Simulation summary

As1 In3 P2 in No. 139 by DFT (PBEsol) -> frequency of the lowest Γ-point optical mode (negative values denote imaginary frequencies) 38.84 cm^-1
ordered NiGe0.5Si0.5 in No. 31 by SevenNet-0 (machine-learned potential) -> frequency of the lowest Γ-point optical mode (negative values denote imaginary frequencies) 91.53 cm^-1